DFT results

According to DFT-PBE, CrPdAs (P-62m) has an atomic volume of 15.7 Å3/atom.
At the r2SCAN+rVV10 level, Ba2ThSe6 (I4_1/amd, no. 141) shows an atomic volume of 29.7 Å3/atom.
According to DFT (r2SCAN), Pa2Cu3Al (P63/mmc) has an atomic volume of 17.0 Å3/atom.
At the r2SCAN+rVV10 level, Cs2Bi2ThSe6 (P-31m, no. 162) shows an atomic volume of 36.5 Å3/atom.
At the DFT-PBE level, Ce3Sb (Pm-3m, no. 221) (spin polarization neglected) shows an atomic volume of 26.7 Å3/atom.
According to DFT (r2SCAN), NaCr3O8 (C2/m, no. 12) has an atomic volume of 13.1 Å3/atom.
At the r2SCAN+U level, MnHfF6 (Fm-3m) shows an atomic volume of 17.4 Å3/atom.
At the DFT (r2SCAN) level, Cs4Ag2F13 (P4/mmm) shows an atomic volume of 19.5 Å3/atom.
At the DFT (r2SCAN) level, KNa5Nb2O8 (Pm) shows an atomic volume of 16.5 Å3/atom.
At the r2SCAN+U level, Li3Co5O8 (R-3m) shows an atomic volume of 8.6 Å3/atom.
According to DFT-PBE, LiSiB6 (Immm, no. 71) has an atomic volume of 9.2 Å3/atom.
According to r2SCAN+rVV10, Cr2Te2I (Pnma, no. 62) has an atomic volume of 26.6 Å3/atom.
According to DFT (r2SCAN), Ta4SiB (P4/mcc, no. 124) has an atomic volume of 14.8 Å3/atom.
According to r2SCAN+rVV10, NbI3 (P63/mcm) has an atomic volume of 36.4 Å3/atom.
At the DFT (r2SCAN) level, CdI2-type titanium dichloride (P-3m1, no. 164) shows an atomic volume of 23.1 Å3/atom.
At the DFT (r2SCAN) level, NiZnGe (Cmce) shows an atomic volume of 14.4 Å3/atom.